Crystal	Symmetry	Method	B0 [GPa]
Li₃MgZn₆Al₂	R3m, rhombohedral	MACE-MPA-0 (machine-learned potential)	47